Computed values

Pb3Sn3SeS5 (space group Cm, #8), -0.75% biaxial strain in the (100) plane / MACE-MPA-0 (machine-learned potential) / lowest Γ-point phonon frequency excluding acoustic modes (imaginary reported as negative): 37.41 1/cm
Zr2IrCo3 (space group R-3m, #166) / DFT-r2SCAN / lowest Γ-point phonon frequency excluding acoustic modes (imaginary reported as negative): 69.28 1/cm
LaNbO4 (space group F-43m, #216) / DFT-PBEsol / lowest Γ-point phonon frequency excluding acoustic modes (imaginary reported as negative): 43.25 1/cm / direction-averaged optical dielectric constant: 2.379 / directionally averaged long-wavelength refractive index: 1.542 / birefringence (ne − no): 0.000 [measured: LaNbO4 (C2/c): refractive index = 2.087 (at 589 nm, least principal value)]
C2F6O3 (space group P-1, #2) / PET-OMat-S+D3(BJ) (machine-learned potential) / lowest Γ-point phonon frequency excluding acoustic modes (imaginary reported as negative): 27.88 1/cm
famatinite (Cu3SbS4), +2% uniaxial strain along [100] / SevenNet-l3i5 (machine-learned potential) / lowest Γ-point phonon frequency excluding acoustic modes (imaginary reported as negative): 59.08 1/cm
MgPt2Ni (space group Cmmm), +4.5% shear strain between [010] and [100] / DFT-PBEsol / lowest Γ-point phonon frequency excluding acoustic modes (imaginary reported as negative): 66.21 1/cm
BaMg2Zn2 (space group I4/mmm, #139) / PET-MAD-S 1.6 (machine-learned potential) / lowest Γ-point phonon frequency excluding acoustic modes (imaginary reported as negative): 90.96 1/cm
Al5P3As2 (space group Imm2) / PET-OMAD-S (machine-learned potential) / lowest Γ-point phonon frequency excluding acoustic modes (imaginary reported as negative): 75.80 1/cm / isotropic average of the lattice thermal conductivity tensor at 300 K: 34.77 W/mK / direction-averaged lattice contribution to the thermal conductivity at 300 K with every element isotopically pure: 34.77 W/mK
BaCu4As2 (space group Cmmm, #65), +2.4% biaxial strain in the (100) plane / PET-OMAD-S (machine-learned potential) / lowest Γ-point phonon frequency excluding acoustic modes (imaginary reported as negative): 11.35 1/cm
Cd2Zn3S2Te3 (space group R3m), at 0.5 GPa / MACE-MPA-0 (machine-learned potential) / lowest Γ-point phonon frequency excluding acoustic modes (imaginary reported as negative): 23.12 1/cm
Te3SeO8 (space group C2, #5) / HSEsol / lowest Γ-point phonon frequency excluding acoustic modes (imaginary reported as negative): 44.21 1/cm
SrNiSeO6 (space group P312, #149), on the lattice of SrNiTeO6 / DFT-r2SCAN / lowest Γ-point phonon frequency excluding acoustic modes (imaginary reported as negative): 111.3 1/cm / direction-averaged optical dielectric constant: 5.310 / directionally averaged long-wavelength refractive index: 2.304